First-principles data

HSE06-D3(BJ)//r²SCAN+rVV10 predicts that the reaction Ga(C2H5)3(g) → Ga(C2H5)2* + C2H5* (dissociative adsorption; the two halves go to facing atoms of two dimer rows) at whichever two nearby dimer atoms give the lowest path (bare Si and bare Si) on clean Si(001)-(2×1) surface (2.36 nm² cell) (remark: not checked against measurements) has an adsorption energy before reaction (negative if bound) of -1.33 eV and a reaction energy (from the separated reactants to the product, at the best site found) of -3.35 eV.
r²SCAN ΔSCF on r²SCAN+rVV10 geometries predicts that a Si atom (in H8NSi3; bonded to 3 H and N; Si-N 1.80 Å) of reacted trisilylamine (split into H8NSi3 (on O and Zn) and H (on Ga)) on bare amorphous InGaZnO4 (coverage 0.86 per nm²) (remark: not checked against measurements; one small patch, and a learned potential made the glass; other products may be lower) has a core-level Si 2p3/2 binding-energy shift (relative to Si bonded to 3 H and N in gaseous SiH3(NSi2H6)) of 0.22 eV, an initial-state part of the Si 2p3/2 shift (relative to Si bonded to 3 H and N in gaseous SiH3(NSi2H6)) of 1.33 eV and a final-state (screening) part of the Si 2p3/2 shift (relative to Si bonded to 3 H and N in gaseous SiH3(NSi2H6)) of -1.11 eV.
r²SCAN+rVV10 + harmonic transition-state theory on rescaled r²SCAN geometries and vibrations predicts that F hopping between interstitial positions in Ru [P63/mmc] (in the fastest direction, along [001], under 1 bar each of HF and H2, as if the solution stayed dilute and no compound formed) (remark: not checked against measurements; reaching this path from the most stable site may cost more) has a log10 of the permeability in atoms/(m s) (100 °C) of -70.0, a log10 of the permeability in atoms/(m s) (400 °C) of -31.1 and a log10 of the permeability in atoms/(m s) (800 °C) of -13.0.
LC-ωPBE-D3(BJ)/SMD//B3LYP-D4 gives the aqueous oxidation of the Si-Ge bond of SiH-Ge at a corner of a ten-atom cage cut from silicon and capped with H, as on a (111) face, with Si elsewhere (a cluster model of SiGe) by HO2⁻ (3 further explicit waters, etchant at 1 mol/L, multistep oxidation) (remark: this method missed its lab check; ωB97M-V's barriers for Ge and SiGe are far above those from measured etch rates) a Gibbs energy barrier at 25 °C (largest rise from the reactants or any minimum reached first) of 97.9 kJ/mol and a log10 of the Eyring rate per bond in s⁻¹ (25 °C, 1 mol/L of etchant) of -4.4.
HISS gives near-interface H interstitial in Si4O5N2/Si(001) (0.5 Å into the amorphous Si4O5N2 from interface 1, bonded to 1 Si at charge +1, bonded to 1 Si at charge -1, Fermi level at the VBM of Si, against H2 molecules) (remark: one site in one model; includes a wider rearrangement of the stack; not converged with the cell's size; not checked against measurements) a formation energy (charge -1) of 1.04 eV.
PBE0-D3(BJ)//ωB97X-D3(BJ) gives the gas-phase dissociative ionization e⁻ + IrFCl3 → IrCl3⁺ + F + 2 e⁻ (remark: not checked against measurements; a ground state's spin is unsure) a thermochemical threshold energy at 0 K of 12.55 eV.
r²SCAN+rVV10 predicts that a surface Zr atom (bonded to 6 O, and to N of the adsorbate; 1.5 Å below the adsorbate-free surface's top heavy atom) beside reacted Hf(NEtMe)4 (turned into C12H33HfN4 (with H from the slab, on O and Zr)) on hydroxylated monoclinic ZrO2(-111) surface (4.5 bridging OH/nm²) (coverage 0.75 per nm²) (remark: other products may be lower) has a shortest bond length Zr-O of 2.04 Å, a longest bond length Zr-O of 2.53 Å and a bond length Zr-N (to the adsorbate) of 2.37 Å.
RPBE predicts that the [010](103) symmetrical tilt boundary in β-tin (remark: not checked against measurements; the cut leaves faces that lie above the crystal's plain ones; may depend on the cell's size) has a work of separation of 0.41 J/m².
RPBE//rev-vdW-DF2 predicts that the reaction Ta((CH3)3CNH)N* + H* → TaN* + (CH3)3CNH2* on N-terminated ε-TaN(10-11) (remark: this method puts whole depositions too far uphill) has a reaction energy (each species adsorbed separately) of 0.67 eV.
r²SCAN+rVV10 gives the reaction O-H* + Ru(EtCp)2 → O-Ru(EtCp)* + EtCpH (Ru(EtCp)2 = bis(ethylcyclopentadienyl)ruthenium) at a full inhibitor layer of butanoic acid (bound by nPrCOOH + OH* → C4H7O2* + H2O; 3.4 per nm²), less one molecule per cell, on a-SiO2 with an OH site density of 4.1 sites/nm² (1.45 nm² cell) (remark: not checked against measurements; an unconfirmed saddle; one patch of a glass that a learned potential made; the slab has a lower form) a transition-state energy (relative to the separated reactants) of 1.19 eV and an activation barrier (from the adsorbed state) of 2.00 eV.
rev-vdW-DF2//r²SCAN+rVV10 predicts that the reaction S(surface) + HF(g) + 1/2 H2(g) → F(surface) + H2S(g) on monolayer MoS2, after replacing 5.7 S per nm² by F (1.40 nm² cell) (remark: not checked against measurements; a rebuilt layer, which a real surface needn't reach) has a mean reaction energy (from zero up to this coverage) of 1.77 eV and a mean reaction energy (from 2.9 per nm² up to this coverage) of 1.41 eV.
harmonic transition-state theory on optB88-vdW//rev-vdW-DF2 predicts that the reaction SiCl2SiCl3* → SiCl3* + SiCl2* on Si-terminated tetragonal MoSi2(112) precovered with 7.3 N per nm² (1.24 nm² cell) (remark: the same calculation in rev-vdW-DF2 missed its lab check on clean surfaces' barriers; the surface itself rearranges; the layer has a lower arrangement that the search missed; may include a further rebuilding of the surface; a lower path, on which other bonds change too, may exist) has a log10 of the forward rate constant in s⁻¹ (200 °C) of -2.9, a log10 of the forward rate constant in s⁻¹ (300 °C) of -0.2 and a log10 of the forward rate constant in s⁻¹ (400 °C) of 1.7.